Crystal; Space group; Case; Theory; Result
rhombohedral GaVC₂; R3m; neutral vanadium-on-gallium antisite defect, supercell size: 28 atoms; GGA-PBEsol; "net spin magnetization integrated over the cell 0.013 Bohr magnetons; largest atomic spin magnetic moment 0.002 Bohr magnetons"
α-LiSiNO; -; (100) slab, 7.9-Å-thick slab; GGA-PBEsol; conduction band minimum below the vacuum level 2.56 eV
cubic manganese disulphide (MnS₂); Pa3̄; (001) slab, 11.0-Å-thick slab; LDA; work function φ 5.13 eV
orthorhombic CaZn₃Cu₂; Cmmm; -; GGA-PBEsol; E_form -0.21 eV/atom